DFT results

## rhombohedral K$_{3}$SbTe$_{3}$ in R3m
DFT-r2SCAN results
remark: doubtful
⟨ε$_{∞}$⟩: 5.046
isotropically averaged refractive index n(λ → ∞): 2.246

## trigonal Ga$_{8}$As$_{7}$N in P3m1
DFT-PBEsol results
volume: 21 Å³/atom

## CoNi2Ga in P4/mmm, -2% uniaxial strain along [001]
OFR2 results
mean density of states in a window of roughly ±0.2 eV centred on E$_{F}$: 0.801 states/eV per atom
⟨v$_{F}$⟩: 2.236 10⁵ m/s
spin polarization near the Fermi level: -73.05 %
largest on-site spin moment: 1.561 μ_B
total energy per atom referenced to zero strain: 1.380 meV per atom
uniaxial stress (+ tensile, − compressive): -2.203 GPa

## rhombohedral KBiTe$_{2}$ in R3m, at 3 GPa
DD-RSH-CAM results
theoretical E$_{g}$: 1.7 eV

## tetragonal CdHgZn$_{2}$Se$_{4}$ in I$\bar{4}$
r²SCAN+D3(BJ) results
E$_{form}$: -0.7 eV per atom

## rhombohedral ZrTe$_{2}$ in R$\bar{3}$m, -0.5% biaxial strain parallel to (0001)
r²SCAN+rVV10 results
volume: 32 Å³/atom

## monoclinic MgHgS$_{2}$ in Cm
PBEsol+D3(BJ) results
theoretical E$_{g}$: 1.1 eV

## monoclinic TlCl$_{2}$Br in Cm, at 3 GPa
r²SCAN+rVV10 results
theoretical direct gap E$_{g}$,dir: 2.001 eV